Compound  Symmetry  Case  Theory  Remark  Result
P-4m2 phase of Si3Ge with antimony substituted for 1.56% of its germanium atoms (1.9×10²⁰ dopants per cm³)  -  ordered alloy phase, periodic dopants in the neutral charge state, undoped r2SCAN lattice vectors, spin-orbit effects omitted  TASK on r2SCAN geometries  not checked against measurements  Fermi level above the conduction band edge (undoped host with as many electrons in rigid bands) 0.267 eV; density of states at the Fermi level (undoped host with as many electrons in rigid bands) 1.8e+21 per eV per cm³
C on O's site with added H near the interface of amorphous Al2O3 on amorphous In3GaZn2O8  -  2.3 Å into the amorphous In3GaZn2O8 from interface 1  r²SCAN  one site in one model; includes a wider rearrangement of the stack; an unsure charge correction; the passivant doesn't stay bonded at the defect; its depth differs with its charge; not checked against measurements  binding energy (positive if bound) relative to a free H atom (Fermi level at the VBM of amorphous In3GaZn2O8) 4.31 eV; binding energy (positive if bound) relative to a free H atom (Fermi level at mid-gap of amorphous In3GaZn2O8) 3.72 eV; binding energy (positive if bound) relative to a free H atom (Fermi level at the CBM of amorphous In3GaZn2O8) 3.13 eV
interstitial H near the β-Ga2O3(-201)/a-SiO2 interface  -  5.2 Å into the β-Ga2O3 from interface 2, bonded to 1 O at charge +1, bonded to 2 Ga at charge -1  HSE  one site in one model; a metastable level; the H stays a proton, with its electrons on the stack's own atoms; this method missed its lab check  transition level above valence band of β-Ga2O3 (0/-1) 3.21 eV; transition level below conduction band of β-Ga2O3 (0/-1) 0.98 eV; transition level above valence band of amorphous SiO2 (0/-1) 3.61 eV; transition level below conduction band of amorphous SiO2 (0/-1) 3.86 eV
ZrSiO4  I41/amd  F on O's site next to P on Si's site, charge -1, spin 1/2, about C1 symmetry, nucleus: Zr with 7 O at 2.14 to 2.33 Å and 1 F at 2.18 Å, with the most spin  r2SCAN on HSE06 geometries  this charge is never the stable one  net spin on the atom (in its Voronoi cell) 0.345 electrons
hydroxylated monoclinic HfO2(-111) slab carrying 2.3 bridging and 2.3 terminal OH groups per square nanometer  -  band of the wag of CH2 bonded to Al and C (mixed with the rock of CH3 bonded to C; 2 modes per cell) at the reacting site after the step O-H* + AlEt3 → O-AlEt2* + C2H6, slab model with a cell area of 1.3 nm²  rev-vdW-DF2  such values missed their lab check in r2SCAN+rVV10; the product may have lower forms  harmonic wavenumber (intensity-weighted mean) 1181 cm-1
reaction Al(Me-amd)(CH3)2* → Al(Me-amd)(CH3)* + CH3* on Al-terminated θ-CuAl2(001)  -  Me-amd: N,N'-dimethylacetamidinate  r2SCAN+rVV10//rev-vdW-DF2  the same calculation in rev-vdW-DF2 missed its lab check; the barrier may be far too high, as the top wasn't joined to the reactant; no saddle, as the path falls straight to the products  energy of the proposed path's top above the adsorbed reactant 0.39 eV; energy of the proposed path's top relative to the gas-phase reactant -1.60 eV
[Te(C6H4O2)(OH)2(H2O)] in water  -  square pyramidal, singlet, ligand bound by 2 phenolic O; ligand, in any protonation state: catecholate  ωB97M-V/SMD//B3LYP-D4 with 12 explicit outer waters  -  total intrinsic atomic orbital charge on the outer waters 0.04 e
wurtzite GaN  No. 186  point defect Mo(Ga), charge +2, spin 1/2, about Cs symmetry, nucleus: Ga with 4 N at 1.92 to 2.01 Å, 3.26 Å from the atom with the most spin, mean of 2 alike  r2SCAN on HSE06 geometries  -  quadrupole coupling eQVzz/h of ⁶⁹Ga 24.5 MHz; net spin on the atom (in its Voronoi cell) 0.012 electrons
A-La2O3  -  V(O)–Zr(La) pair, charge 0, spin 1/2, on the O site with 4 La at a mean 2.39 Å, about Cs symmetry, nucleus: O with 1 Zr at 2.06 Å and 3 La at 2.37 to 2.46 Å, 2.06 Å from the atom with the most spin, mean of 2 alike  HSE  this charge is never the stable one; the sign means little, as η is near 1  quadrupole coupling eQVzz/h of ¹⁷O -0.68 MHz; field-gradient asymmetry η 0.90
Zr adatom on single-layer 1T-ZrS2  -  -  rev-vdW-DF2  the same calculation in r2SCAN+rVV10 missed its lab check on metal adatoms  adsorption energy from the free atom (negative if bound) -6.031 eV
an intermediate of the gas-phase ligand exchange Ti(CH3)3I + Al(CH3)3 → Ti(CH3)4 + Al(CH3)2I  -  singlet, with both the old and the new bonds, off the path  ωB97M-V//ωB97X-D3(BJ)  not checked against measurements  enthalpy at 298 K relative to the separated reactants -29.0 kJ/mol
pre-reaction complex for the gas-phase abstraction reaction CoH(PF3)4 + H → Co(PF3)4 + H2  -  doublet spin state  ωB97X-V  -  Co-H distance (additional bond between the two reactants) 1.50 Å; Co-H Mayer bond order (additional bond between the two reactants) 0.71; total Hirshfeld charge on the first reactant's atoms 0.05 e; net spin population on the first reactant's atoms 1.01